According to r²SCAN, the (110) face of La6Mg23C (Fm-3m) (terminated by half a plane of Mg, with La2Mg11C beneath) has a work function of 3.4 eV. At the r²SCAN level, the (100) face of L21 Co2TiSi (terminated by half a plane of Co, with TiSi beneath) shows a work function of 4.0 eV. According to r²SCAN, the (100) face of Sc2Mo3Si4 (Pnma) (Si-terminated, with 4 Sc beneath) has a work function of 3.5 eV. According to r²SCAN, the (010) face of Bi2CuSnS5 (Cmc2_1) (S-terminated, with Bi beneath) has a work function of 4.3 eV. At the r²SCAN level, the (011) face of Ni2GeSi (Pmc2_1) (Si-terminated, with Si and 2 Ni beneath) shows a work function of 5.1 eV. At the r²SCAN level, the (101) face of HfFe4Al8 (I4/mmm) (Al-terminated, with Fe2Al2 beneath) shows a work function of 4.3 eV. According to r²SCAN, the (010) face of Y3Ni4Al2 (C2/m) (Y3Ni4Al2-terminated, with Y3Ni4Al2 beneath) has a work function of 3.8 eV. According to r2SCAN+rVV10, the (001) face of Ag2Te3S (Cc) (terminated by half a plane of Te, with Ag beneath) has a work function of 4.7 eV. According to r²SCAN, the (001) face of Sr8Cu3In4N5 (Immm) (terminated by half a plane of Sr, with In beneath) has a work function of 2.4 eV. At the r²SCAN level, the (110) face of Ti4P3 (I-43d) (terminated by half a plane of Ti, with TiP beneath) shows a work function of 3.1 eV. At the r2SCAN+rVV10 level, the (0001) surface of La8GeSe3S4 (R-3m) (ending in 4 La over GeSe3) shows a work function of 3.4 eV. According to r²SCAN, the (0001) face of NiCu3 (R-3m) (Cu-terminated, with Ni beneath) has a work function of 4.9 eV. At the r²SCAN level, the (001) surface of YTaN2 (Pnma) (ending in half a plane of N over Ta, Y, N, N, Y, Ta, 2 N and Ta) shows a work function of 4.5 eV. At the r²SCAN level, the (10-1) face of Cu2RuO5 (C2/m) (O-terminated, with O beneath) shows a work function of 6.0 eV. According to r²SCAN, the (001) face of FeCoGa (I4mm) (Ga-terminated, with Co beneath) has a work function of 3.8 eV. According to r²SCAN, the (0001) face of Zr5Sn3Si (P6_3/mcm) (terminated by half a plane of Zr2Si, with Zr3Sn3 beneath) has a work function of 3.5 eV.